When zinc-blende GaN [F-43m] is calculated with derived from r2SCAN and from AFQMC on cohesion (with the RPA's size correction), the volumetric cohesive energy from auxiliary-field quantum Monte Carlo is 0.402 eV/Å³.

We ran r2SCAN+rVV10 on InO4V [Cmcm] and found that its magnetic moment per atom is 0.00 μB per atom.

We ran r2SCAN+rVV10 on CsKAu3As2 [P-3m1] and found that its heat of formation is -0.41 eV per atom.

We ran r2SCAN+U fit to orders, Monte Carlo on FeO2Tl [Ima2] (transition: Néel) and found that its antiferromagnetic ordering temperature T_N by total-energy mapping is 752 K.

When K4PdPtTe4 [Pmmm] is calculated with r2SCAN meta-GGA, the D_calc is 4.91 g/cm³ and the decomposition energy (negative if stable) is 0 meV/atom.

When Mg3PrZn4 [P4/mmm] is calculated with r2SCAN meta-GGA, the heat of formation is -0.17 eV per atom.

When MoO4Zn [I-4] is calculated with r2SCAN+U, the D_calc is 2.49 g/cm³. Measurements on MoO4Zn (P-1) find a density of 4.34 g/cm³.

We ran r2SCAN meta-GGA on AuBa2Ge3 [Fmmm] and found that its D_calc is 6.85 g/cm³, its cohesive energy is 3.92 eV per atom and its DOS(EF) is 0.14 per eV per atom.

We ran r2SCAN+U on UO2Br2 [C2/m] and found that its magnetic moment per atom is 0.00 μB per atom.

When Mn5Se6 [R-3m] is calculated with r2SCAN meta-GGA, the magnetic moment per atom is 0.27 μB per atom.

When AsCuSr [P6_3/mmc] is calculated with HSE06 hybrid DFT, the calculated band-gap energy is 0.70 eV.

When CoF6Nb [P-1] is calculated with r2SCAN+U, the calculated band-gap energy is 0.74 eV.

When ordered BiI1.5Cl1.5 [F222] is calculated with r2SCAN+rVV10, the atomic volume is 37.9 Å3/atom.

When CaF5Ni [Immm] is calculated with r2SCAN+U, the D_calc is 3.33 g/cm³ and the decomposition energy (negative if stable) is 28 meV/atom.

We ran r2SCAN+U on Mo2O3 [R-3c] and found that its heat of formation is -1.93 eV per atom.

We ran r2SCAN meta-GGA on RhBeAl [Pnma] and found that its D_calc is 6.47 g/cm³, its decomposition energy (negative if stable) is 257 meV/atom, its cohesive energy is 4.89 eV per atom and its DOS(EF) is 0.34 per eV per atom.